Crystal & Symmetry & Method & Vibrational free energy (50 K) [meV/atom] & Vibrational free energy (100 K) [meV/atom] & Vibrational free energy (200 K) [meV/atom] & Vibrational free energy (298 K) [meV/atom] & Vibrational free energy (600 K) [meV/atom] & Vibrational free energy (1000 K) [meV/atom] \\
\hline
Ba2HfTiO6 & P4mm, tetragonal & DFT-r2SCAN & 56 & 54 & 42 & 22 & -77 & -266 \\
RhSbS4 & C2/m & r2SCAN+rVV10 & 45 & 43 & 30 & 9 & -98 & -298 \\